DFT results

- AlGaB<sub>2</sub>O<sub>6</sub> (space group C2/c): HSE06 calculated bandgap 6.96 eV
- AlGaHgSiAs<sub>4</sub> (space group Pc): HSE06 calculated bandgap 1.44 eV
- Ge<sub>2</sub>Te<sub>3</sub> (space group C2), ISPIN = 1: r2SCAN+rVV10 calculated bandgap 0.93 eV
- SrScRhO4 (space group Pnma): HSE06 calculated bandgap 3.09 eV
- CoCaO<sub>3</sub> (space group Imma): r2SCAN calculated bandgap 0.00 eV
- W15Te6Se10S14 (space group P3): HSE06+D3 calculated bandgap 1.13 eV
- GaZnLiAs<sub>2</sub> (space group P-4m2): r2SCAN calculated bandgap 0.63 eV
- karrooite (MgTi2O5) (space group Cmcm): HSE06 calculated bandgap 4.48 eV [measured: band gap = 3.6 eV (298 K)]
- BaGe2TeSe4 (space group I4122): G0W0 with spin-orbit coupling calculated bandgap 2.09 eV
- MgSe<sub>2</sub> (space group Pnnm): HSE06 calculated bandgap 2.01 eV
- Os<sub>2</sub>FeSrBa<sub>4</sub>O<sub>12</sub> (space group R-3m): r2SCAN+U calculated bandgap 0.00 eV
- PbSeO3 (space group P21/m): HSE06 calculated bandgap 4.17 eV [measured: band gap = 3.17 eV]
- BePO<sub>2</sub>N (space group Cc): GW (G₀W₀@r2SCAN) calculated bandgap 9.24 eV
- SnPbS<sub>2</sub> (space group Pmc2<sub>1</sub>): DD-RSH-CAM with spin-orbit coupling calculated bandgap 0.80 eV [measured: SnPbS2 (Pnma): optical gap = 1.05 eV]
- WV<sub>2</sub>Bi<sub>2</sub>Cs<sub>2</sub>O<sub>12</sub> (space group C2/c): PBEsol calculated bandgap 3.07 eV
- Zr<sub>3</sub>GeO<sub>8</sub> (space group I-42m): G0W0 with spin-orbit coupling calculated bandgap 6.20 eV
- InCd<sub>2</sub>CsTe<sub>4</sub> (space group P3<sub>1</sub>21): HSE06 calculated bandgap 1.32 eV
- LaAsSe (space group Pnma): HSE06 calculated bandgap 0.93 eV
- ZrBiSrCs<sub>3</sub>Te<sub>3</sub> (space group P2<sub>1</sub>/c): HSE06 calculated bandgap 1.91 eV
- germanium monotelluride (space group P6<sub>3</sub>mc): HSE06 calculated bandgap 0.44 eV [measured: GeTe (amorphous): optical gap = 0.5 eV (300 K, photon energy where absorption coefficient is 100 cm-1, optical absorption)]
- Cd2InSbTe2 (space group Pmn21): DD-r2SCANH with spin-orbit coupling calculated bandgap 0.96 eV
- gallium niobate (space group P2/c): HSE06 calculated bandgap 4.67 eV
- Sn5SbAs4 (space group R-3m): r2SCAN calculated bandgap 0.00 eV
- V3Cr3GeSi (space group Ia-3): PBEsol calculated bandgap 0.00 eV
- NbLi<sub>2</sub>SbO<sub>6</sub> (space group R3): r2SCAN calculated bandgap 3.41 eV
- AgMgBeAlTe4 (space group I-4): DD-RSH-CAM with spin-orbit coupling calculated bandgap 2.94 eV
- Nb<sub>12</sub>Ge<sub>3</sub>Sb (space group Cmmm): r2SCAN calculated bandgap 0.00 eV
- wurtzite-stannite copper cadmium germanium sulfide (space group Pmn2<sub>1</sub>): DD-r2SCANH with spin-orbit coupling calculated bandgap 1.68 eV [measured: band gap = 2.05 eV (orthorhombic)]
- AgGaSi2P4 (space group I-4): HSE06 calculated bandgap 1.85 eV
- CdMgSi<sub>2</sub>As<sub>4</sub> (space group I-4): HSE06 calculated bandgap 1.88 eV
- Ga<sub>4</sub>CaSrI<sub>8</sub> (space group I-4): r2SCAN calculated bandgap 2.75 eV
- O-form diphosphorus pentoxide: HSE06 calculated bandgap 7.67 eV [measured: P2O5 (amorphous): optical gap = 8.6 eV (UV absorption edge)]